4H-SiC (P63mc), C-site Be (Be_C), 4H polytype, charge +3, spin 1/2, on the quasi-cubic site of C, about C1 symmetry, nucleus: Si with 3 C at 1.85 to 1.88 Å, with the most spin / r2SCAN on HSE06 geometries (remark: the isotropic part lacks core polarization) / isotropic ²⁹Si hyperfine coupling a -173 MHz / axial ²⁹Si hyperfine coupling b (A∥ = a + 2b) -27.5 MHz